{"compound": "Cu1 Si3 Y3", "space_group": "C2/m", "method": "r2SCAN meta-GGA", "shortest Cu–Si bond length [angstrom]": 2.45, "shortest Si–Si distance [angstrom]": 2.48, "shortest Y–Si bond length [angstrom]": 2.92}
{"compound": "monoclinic yttrium oxytungstate", "method": "r2SCAN meta-GGA", "second-order elastic constant C46 [GPa]": -3.4}
{"compound": "NbTcP", "space_group": "Pnma", "method": "r2SCAN meta-GGA", "density of states at the Fermi level [per eV per atom]": 0.67}
{"compound": "Ag2 K1 Na3 Sb2", "space_group": "Pm", "method": "r2SCAN+rVV10", "effective mass of holes at an angle of 15° to [10−1] [m0]": 0.62, "hole effective mass along the b axis [m0]": 0.75, "effective mass of holes at an angle of 20° to [101] [m0]": 2.0}
{"compound": "Ac1 Be1 N3 Zr1", "space_group": "P2_1/m", "method": "HSE06 hybrid DFT", "calculated Eg^dir [eV]": 1.35, "calculated band gap including spin-orbit coupling [eV]": 1.25, "calculated spin-orbit-corrected direct band-gap energy [eV]": 1.25}
{"compound": "Cs2 F6 Na1 Ru1", "space_group": "Fm-3m", "system": "99Ru Mössbauer effect", "method": "r2SCAN meta-GGA", "Ru Mössbauer shift δ (w.r.t. Ru metal) [mm/s]": -0.77, "signed quadrupole coupling constant (QCC) of Ru [mm/s]": -1.83, "electric field gradient Vzz at Ru [×10²¹ V/m²]": -23.6, "quadrupole asymmetry parameter for ruthenium": 0.00}
{"compound": "Al1 K3 P2", "space_group": "P-1", "method": "r2SCAN + SOC", "r²SCAN energy gap with spin-orbit interaction [eV]": 1.09}
{"compound": "Mo1 Na1 O6 Sr3", "space_group": "C2/c", "method": "r2SCAN+U", "opposite-spin valence band edge below the VBM [eV]": 1.72, "energy separation between the spin-up and spin-down conduction band minima [eV]": 0.51}